Within r2SCAN+SOC, Ti3WRu4 [R-3m, rhombohedral] is found to have a near-Fermi-level density of states (DOS, window half-width ≈ 0.2 eV) of 0.953 states/eV per atom.